Simulation summary

1. Cd₅MgSe₂Te₄ [P3m1]: PBEsol energy of formation -0.50 eV per atom